DFT results

the dissociation of adsorbed CH3NC(CH3)NCH2 into adsorbed CH3NC(CH3)NCH and adsorbed H on the Ru/Si-terminated (110) surface of CsCl-type RuSi was studied in optB88-vdW//rev-vdW-DF2 (remark: not checked against measurements), where its reaction energy at infinite separation of the adsorbed species equals 0.63 eV.
Within r2SCAN+rVV10, Zr(NMe2)4 adsorbed on fluorinated monoclinic ZrO2(-111), with 18.0 F per nm² (coverage 0.75 per nm², intact) (remark: the surface is metastable, as it has a lower form; a bond of the surface opens) is found to have a d_min(Zr_ads-F_surf) of 2.25 Å, a d_min(N_ads-Zr_surf) of 2.21 Å, a largest change in zirconium-nitrogen bond length on adsorption of 0.361 Å, a largest change in carbon-nitrogen bond length on adsorption of 0.039 Å and a largest change in carbon-hydrogen bond length on adsorption of -0.011 Å.
SiF3–OSiF3 + H2O (aqueous Si–O cleavage, SiO2 cluster model) (associative mechanism, in pure water, 3 extra water molecules treated explicitly) was studied in LC-ωPBE-D3(BJ)/SMD//B3LYP-D4 (remark: this method missed its lab check; in ωB97M-V/SMD it lies below a neighboring minimum, so is no barrier from that side), where its TS2 free energy referenced to the free reactants (H-transfer step, T = 25 °C) equals -13.4 kJ/mol.
an O vacancy with added F near the interface of amorphous Al2O3 on amorphous InGaZn4O7 (0.1 Å into the amorphous Al2O3 from interface 1) was studied in HSE06 (remark: one site in one model; a nearby site is lower; a lower state of another sort isn't counted; a lower structure may be missing; not checked against measurements), where its binding energy of F relative to a free F atom (positive if bound), Fermi level at the VBM of amorphous InGaZn4O7 equals 3.24 eV, its E_bind of F (isolated-atom reference, positive = stable against loss of the atom), E_F at mid-gap of amorphous InGaZn4O7 equals 4.48 eV and its binding energy E_b referenced to an isolated F atom, positive for a bound state, for the Fermi level at the conduction band minimum of amorphous InGaZn4O7 equals 5.71 eV.
Within r2SCAN, an In atom (bonded to 5 O; to 6 O without the defect; 2.52 Å from the defect) at an O vacancy (charge 0; the missing O was bonded to 4 In; nearest metals In at 2.0 Å, In at 2.1 Å, In at 2.5 Å, In at 2.5 Å and Ga at 3.5 Å) in InGaZnO4 in a low-density amorphous state at 5.53 g/cm³ (remark: not checked against measurements; a learned potential made the glass; with the core hole its sign may differ) is found to have an In 1s BE shift (initial state only) vs. mean In BE of the defect-free film of 0.10 eV and an initial-state In 1s core-level binding energy shift relative to the same atom in the defect-free structure of 0.18 eV.
the reactant complex of the gas-phase reaction Ru(EtCp)(dmpd) + C6H5OH → Ru(OC6H5)(dmpd) + EtCpH (singlet; second reactant: a molecular model of a phenolic hydroxyl; surface modeled: an oxidised carbon mask, or a resist; EtCpH: 1-ethylcyclopentadiene, dmpd: 2,4-dimethylpentadienyl) was studied in PBE0-D3(BJ)//ωB97X-D3(BJ) (remark: not checked against measurements), where its ΔH_298 with respect to the isolated reactants equals -38.4 kJ/mol.
Within transition-state theory on rev-vdW-DF2//r2SCAN+rVV10, the reaction [C11H19O2]* + HfCp(NMe2)3 → NMe2* + [C11H19O2]Hf(C5H5)(NMe2)2 (HfCp(NMe2)3 = (cyclopentadienyl)tris(dimethylamido)hafnium) at a full inhibitor layer of 2,2,6,6-tetramethyl-3,5-heptanedione (enol) (bound by Hthd + OH* → C11H19O2* + H2O; 1.4 per nm²) on amorphous SiO2 with 4.1 OH per nm² (1.45 nm² cell, gas at 10 Pa) (remark: not checked against measurements; from a constrained structure, not a true saddle; one patch of a glass that a learned potential made; the reference layer relaxed to a lower form; the slab has a lower form; with estimated vibrations) is found to have a lg(k/s⁻¹) for the reaction starting from the adsorbed state, 250 °C of -32.6.
Within ωB97M-V//ωB97X-D3(BJ), the gas-phase ion-pair dissociation e⁻ + TiOBr → TiO⁺ + Br⁻ + e⁻ (remark: not checked against measurements) is found to have a thermodynamic threshold (T = 0 K) of 7.55 eV.